Computed values

[optB88-vdW//rev-vdW-DF2] CH3CH(CH3)NCH2 adsorbed on Al/Ni-terminated NiAl(110) (remark: the same calculation in rev-vdW-DF2 missed its lab check): adsorption energy (negative if bound) = -1.29 eV, formation energy (against CH4(g), NH3(g) and H2(g)) = 2.82 eV
[binary-encounter-Bethe (BEB) theory on Hartree-Fock orbitals with an ωB97M-V threshold] gaseous AlH2, name: aluminium dihydride (remark: not checked against measurements): electron-impact ionization rate coefficient (Maxwellian electrons, kT = 2 eV) = 5.4e-16 m³/s, electron-impact ionization rate coefficient (Maxwellian electrons, kT = 3 eV) = 2.9e-15 m³/s, electron-impact ionization rate coefficient (Maxwellian electrons, kT = 5 eV) = 1.3e-14 m³/s, electron-impact ionization rate coefficient (Maxwellian electrons, kT = 10 eV) = 4.9e-14 m³/s
[CCSD(T)//ωB97X-D3(BJ)] gas-phase dissociative ionization e⁻ + GeHMeCl → GeHCl⁺ + CH3 + 2 e⁻ (remark: not checked against measurements): thermochemical threshold energy at 0 K = 11.18 eV
[r2SCAN+rVV10] α-cristobalite SiO2(101) slab bearing 4.9 single silanols (≡Si-OH) per square nanometer of surface, band of the Si-O stretch of OH bonded to Si (mixed with the bend of OH bonded to Si; motion of the slab's own bonds; 5 modes per cell) at the reacting site before the step O-H* + HfBr4 → O-HfBr3* + HBr, 1.6 nm² per periodic cell: mean length of the stretching bonds = 1.630 Å, Cartesian force constant between the bond's two atoms (along the bond) = 26.3 eV/Å², share of the named motion in the band = 50 %